Calculated properties

crystal & case & theory & remark & initial-state contribution to the In 1s binding energy shift from the average over In atoms in the defect-free film [eV] & In 1s BE shift (initial state only, same atom, defective minus pristine) [eV] \\
\hline
non-crystalline In-Zn oxide of metal composition In:Zn = 2:1 & In atom (bonded to 5 O; 3.56 Å from the defect) at an O vacancy holding one H (charge +1; as H on metal; the missing O was bonded to 3 In; nearest metals In at 1.7 Å, In at 2.0 Å, In at 3.3 Å, Zn at 3.5 Å and In at 3.6 Å) & r2SCAN & not checked against measurements; a learned potential made the glass; includes a lasting rearrangement of the glass; without the cell's charged background, about 0.2 eV higher per unit of positive charge; with the core hole its sign may differ & 0.19 & -0.01 \\
low-density amorphous structure of InGaZnO4 at 5.53 grams per cubic centimetre & In atom (bonded to 5 O; to 6 O without the defect; 2.43 Å from the defect) at an O vacancy holding two H (charge 0; as two H on metals; the missing O was bonded to 3 In and 1 Ga; nearest metals Ga at 1.9 Å, In at 2.3 Å, In at 2.4 Å, In at 2.8 Å and Zn at 3.3 Å) & r2SCAN & not checked against measurements; a learned potential made the glass; includes a lasting rearrangement of the glass; with the core hole its sign may differ & 0.08 & 0.11 \\
a-In–Ga–Zn–O with cation ratio In:Ga:Zn = 3:2:1 & In atom (neighbours O at 2.05, 2.15, 2.35 and 2.47 Å; H at 1.69 Å; nearest metal Ga at 3.12 Å; 1.69 Å from the defect) at an O vacancy holding one H (charge -1; as H on metal; the missing O was bonded to 2 In and 2 Ga; nearest metals Ga at 1.6 Å, Ga at 1.7 Å, In at 2.5 Å, In at 2.9 Å and In at 3.5 Å) & r2SCAN & not checked against measurements; a learned potential made the glass; metals trap two of the electrons, and in HSE06 such forms are almost never as stable as charge +1; includes a lasting rearrangement of the glass; without the cell's charged background, about 0.2 eV higher per unit of positive charge; with the core hole its sign may differ & 0.10 & -0.03 \\
a-In–Ga–Zn–O with cation ratio In:Ga:Zn = 2:1:3 & In atom (bonded to 6 O; 3.72 Å from the defect) at an O vacancy (charge +2; the missing O was bonded to 2 In and 2 Zn; nearest metals Zn at 1.8 Å, In at 2.6 Å, Zn at 2.6 Å, In at 2.7 Å and In at 3.4 Å) & r2SCAN & not checked against measurements; a learned potential made the glass; includes a lasting rearrangement of the glass; without the cell's charged background, about 0.2 eV higher per unit of positive charge; with the core hole its sign may differ & -0.35 & -0.18 \\
non-crystalline In-Ga oxide of metal composition In:Ga = 1:1 & In atom (bonded to 5 O; to 6 O without the defect; 2.53 Å from the defect) at an O vacancy (charge +2; the missing O was bonded to 1 In and 2 Ga; nearest metals Ga at 1.8 Å, Ga at 2.3 Å, In at 2.5 Å, In at 3.1 Å and In at 3.4 Å) & r2SCAN & not checked against measurements; a learned potential made the glass; without the cell's charged background, about 0.2 eV higher per unit of positive charge; with the core hole its sign may differ & 0.19 & 0.33 \\
a-In–Ga–Zn–O with cation ratio In:Ga:Zn = 3:1:1 & In atom (bonded to 6 O; 3.57 Å from the defect) at an O vacancy (charge +2; the missing O was bonded to 2 In and 1 Ga; nearest metals Ga at 1.7 Å, In at 2.1 Å, In at 2.3 Å, In at 3.2 Å and Ga at 3.3 Å) & r2SCAN & not checked against measurements; a learned potential made the glass; without the cell's charged background, about 0.2 eV higher per unit of positive charge; with the core hole its sign may differ & 0.54 & 0.16 \\
non-crystalline In-Ga oxide of metal composition In:Ga = 3:1 & In atom (bonded to 5 O; 3.41 Å from the defect) at interstitial H (charge -1; as H on metal; nearest metals In at 1.8 Å, In at 1.9 Å, Ga at 2.8 Å, In at 3.1 Å and In at 3.4 Å) & r2SCAN & not checked against measurements; a learned potential made the glass; usually not the lowest form at this charge; without the cell's charged background, about 0.2 eV higher per unit of positive charge; with the core hole its sign may differ & 0.48 & -0.21 \\
non-crystalline In-Ga oxide of metal composition In:Ga = 2:1 & In atom (with a share of the trapped electrons; neighbours O at 2.13, 2.16, 2.23, 2.31 and 2.45 Å; nearest metal Ga at 2.72 Å; 1.86 Å from the defect) at an O vacancy (charge 0; the missing O was bonded to 2 In and 1 Ga; nearest metals Ga at 1.7 Å, In at 1.9 Å, In at 2.4 Å, In at 3.0 Å and Ga at 3.1 Å) & r2SCAN & not checked against measurements; a learned potential made the glass; with the core hole its sign may differ & 0.20 & 0.35 \\
a-In–Ga–Zn–O with cation ratio In:Ga:Zn = 1:4:1 & In atom (bonded to 6 O; 3.01 Å from the defect) at interstitial H (charge -1; as a hydroxyl; nearest metals Ga at 2.4 Å, Ga at 2.6 Å, Zn at 2.7 Å, Ga at 2.8 Å and In at 3.0 Å) & r2SCAN & not checked against measurements; a learned potential made the glass; it may ionize in a larger cell; metals trap two of the electrons, and in HSE06 such forms are almost never as stable as charge +1; without the cell's charged background, about 0.2 eV higher per unit of positive charge; with the core hole its sign may differ & 0.25 & 0.11 \\
a-In–Ga–Zn–O with cation ratio In:Ga:Zn = 2:3:1 & In atom (neighbours O at 2.05, 2.05, 2.14, 2.27 and 2.50 Å; nearest metal Ga at 3.12 Å; 2.28 Å from the defect) at an O vacancy (charge +2; the missing O was bonded to 2 In, 1 Ga and 1 Zn; nearest metals In at 2.3 Å, In at 2.6 Å, Zn at 2.7 Å, Ga at 2.7 Å and In at 3.4 Å) & r2SCAN & not checked against measurements; a learned potential made the glass; without the cell's charged background, about 0.2 eV higher per unit of positive charge; with the core hole its sign may differ & 1.04 & 0.50 \\
amorphous In-Zn oxide (In:Zn = 5:1) & In atom (bonded to 6 O; 3.49 Å from the defect) at an O vacancy (charge 0; the missing O was bonded to 3 In and 1 Zn; nearest metals In at 2.0 Å, In at 2.2 Å, In at 2.5 Å, Zn at 3.3 Å and In at 3.5 Å) & r2SCAN & not checked against measurements; a learned potential made the glass; it may ionize in a larger cell; with the core hole its sign may differ & 0.20 & 0.03 \\